DFT results

r2SCAN predicts that monoclinic HfRbAsS (space group P2$_{1}$/m) (elements: As and S) has an energy cost of the most favourable interchange of one arsenic atom and one sulfur atom of 0.09 eV.